Mo in Im3̄m, (110) surface
functional: r²SCAN+rVV10//rev-vdW-DF2
remark: not checked against measurements
surface energy per unit area: 3.34 J m⁻²
measured: Mo (bcc, Im-3m): mean surface energy = 2.2 J/m²

InGaZnO₄ in P2/m, N–Zn defect pair (N_O–Zn_Ga), Ga and Zn ordered in rows, charge +1, spin 1/2, on the O site with 2 Ga and 2 Zn at a mean 1.99 Å, about Cs symmetry, nucleus: Ga with 3 O at 1.84 Å and 1 N at 1.88 Å, 1.88 Å from the atom with the most spin
functional: PBEsol on HSE06 geometries
remark: this charge is never the stable one; the isotropic part lacks core polarization
⁶⁹Ga isotropic hyperfine coupling: -64.8 MHz
axial hyperfine coupling constant b of ⁶⁹Ga (with A∥ = a + 2b): 2.17 MHz